Simulation summary

We ran HSE06 at r2SCAN's lattice on N on P's site next to interstitial H in zinc-blende GaP in F-43m (charge -1, C2v symmetry) (remark: the cell may be too small) and found that its mean distance from H to 2 Ga neighbours (for the defect's H, 64-site cell, one k-point) is 1.785 Å and its mean distance from N to 2 Ga neighbours (for the defect's N, 64-site cell, one k-point) is 1.992 Å.